{"formula": "Na2H16SO12", "sg": "P-1", "xc": "HSE06+D3", "calculated energy gap [eV]": 7.2}